Ni₅ZnSb (space group P4/mmm) was studied in r²SCAN, where its G equals 65.3 GPa, its modulus of elasticity in tension equals 173 GPa, its Poisson's ratio σ equals 0.32, its mass per unit volume equals 8.84 g/cm3, its bulk modulus B equals 161 GPa and its universal anisotropy index (5G_V/G_R + K_V/K_R − 6) equals 1.3. Within r²SCAN, CaIrAl₅ (space group P4/mmm) is found to have a G of 68.6 GPa, a modulus of elasticity in tension of 165 GPa, a Poisson's ratio σ of 0.20, a mass per unit volume of 4.79 g/cm3, a bulk modulus B of 92.2 GPa and a universal anisotropy index (5G_V/G_R + K_V/K_R − 6) of 0.31. Within r2SCAN+U, LuV₂O₆ (space group P1̄) is found to have a G of 67.7 GPa, a modulus of elasticity in tension of 168 GPa, a Poisson's ratio σ of 0.25, a mass per unit volume of 5.89 g/cm3, a bulk modulus B of 105 GPa and a universal anisotropy index (5G_V/G_R + K_V/K_R − 6) of 0.67. Ni₈Ga (space group I4/mmm) was studied in r²SCAN, where its G equals 95.1 GPa, its modulus of elasticity in tension equals 248 GPa, its Poisson's ratio σ equals 0.30, its mass per unit volume equals 9.26 g/cm3, its bulk modulus B equals 211 GPa and its universal anisotropy index (5G_V/G_R + K_V/K_R − 6) equals 0.97. Sr₄GeP₄ (space group P4₂/nmc) was studied in r2SCAN+rVV10, where its G equals 31.6 GPa, its modulus of elasticity in tension equals 78.7 GPa, its Poisson's ratio σ equals 0.25, its mass per unit volume equals 3.73 g/cm3, its bulk modulus B equals 51.9 GPa and its universal anisotropy index (5G_V/G_R + K_V/K_R − 6) equals 0.17. Cr₂Te₄O₁₁ (space group P2₁/c) was studied in r2SCAN+U, where its G equals 35.9 GPa, its modulus of elasticity in tension equals 89.4 GPa, its Poisson's ratio σ equals 0.25, its mass per unit volume equals 5.10 g/cm3, its bulk modulus B equals 57.2 GPa and its universal anisotropy index (5G_V/G_R + K_V/K_R − 6) equals 0.71. Mo₂NiP (space group C2/m) was studied in r²SCAN, where its G equals 100 GPa, its modulus of elasticity in tension equals 267 GPa, its Poisson's ratio σ equals 0.33, its mass per unit volume equals 8.97 g/cm3, its bulk modulus B equals 264 GPa and its universal anisotropy index (5G_V/G_R + K_V/K_R − 6) equals 0.52. Within r²SCAN, Cu₆Au₅In (space group Cmmm) is found to have a G of 31.3 GPa, a modulus of elasticity in tension of 87.6 GPa, a Poisson's ratio σ of 0.40, a mass per unit volume of 13.8 g/cm3, a bulk modulus B of 145 GPa and a universal anisotropy index (5G_V/G_R + K_V/K_R − 6) of 3.7.